* diamond cubic elemental silicon, N–Pt defect pair (NSi–PtSi), charge 0, spin 1/2, about C1 symmetry, nucleus: Si with 1 Pt at 2.34 Å and 3 Si at 2.35 to 2.40 Å, 2.34 Å from the atom with the most spin: DFT-HSE06 (remark: this charge is never the stable one; the isotropic part lacks core polarization) isotropic part of the ²⁹Si hyperfine tensor -41.2 MHz, ²⁹Si anisotropic HFCC A_aniso (A∥ = A_iso + 2A_aniso) -6.88 MHz